First-principles data

[PET-OMat-S (machine-learned potential)] Zn5NiO6 (space group C2/m) (remark: without LO-TO splitting): maximum zone-center phonon frequency (no LO-TO splitting) = 487 cm⁻¹
[HSE06] A15 Mo3Sn (space group Pm-3n) (remark: without LO-TO splitting): maximum zone-center phonon frequency (no LO-TO splitting) = 250 cm⁻¹
[HSE06] Li₂InAlSeS₃ (space group P1), -1.6% biaxial strain in the (001) plane (remark: without LO-TO splitting): maximum zone-center phonon frequency (no LO-TO splitting) = 432 cm⁻¹
[GGA-PBEsol] Ba₂TiMnSe₆ (space group P3̄m1), +2.25% biaxial strain in the (0001) plane (remark: not the ground state; without LO-TO splitting): maximum zone-center phonon frequency (no LO-TO splitting) = 293 cm⁻¹
[PET-OMat-S (machine-learned potential)] GaIn₂BP₄ (space group Pm) (remark: without LO-TO splitting): maximum zone-center phonon frequency (no LO-TO splitting) = 646 cm⁻¹
[PET-MAD-S 1.6 (machine-learned potential)] Cu₅Si (space group P6̄2m) (remark: without LO-TO splitting): maximum zone-center phonon frequency (no LO-TO splitting) = 293 cm⁻¹
[r²SCAN] La₂AsTe (space group R3̄m), -1% biaxial strain in the (11-20) plane (remark: without LO-TO splitting): maximum zone-center phonon frequency (no LO-TO splitting) = 177 cm⁻¹
[HSE06] InAl₄P₃As₂ (space group Imm2), -3.6% biaxial strain in the (001) plane, other dimensions held (remark: without LO-TO splitting): maximum zone-center phonon frequency (no LO-TO splitting) = 493 cm⁻¹